## Cu2HfHgS3Se (space group Cm, monoclinic)
DFT (r2SCAN) results
average Hf-site bond length (4 nearest neighbors): 2.435 angstrom

## BaHfS4Sr (space group P21/m, monoclinic)
hybrid DFT (HSE06) results
average Hf-site bond length (4 nearest neighbors): 2.362 angstrom